DFT results

Q: What does HISS give for a regular Ge-O bond near the interface of Al2O3 on Ge(001) (0.1 Å into the amorphous Al2O3 from interface 1, the upper (001) face of Ge against Al2O3, total charge 0, reaction: Ge-O + H2 → Ge-H + H-O) (remark: one path at one site in one model; not checked against measurements)?
A: The formation energy of the initial state from the neutral site and gas-phase H2 is 0.11 eV, the transition-state energy relative to the isolated neutral site and gas-phase H2 is 0.67 eV and the ΔEFS vs. neutral site + H2(g) is -0.04 eV.